DFT results

[PET-MAD-S 1.6 (machine-learned potential)] intermetallic MgTiPdIn (F4̄3m): volume = 17.6 Å³/atom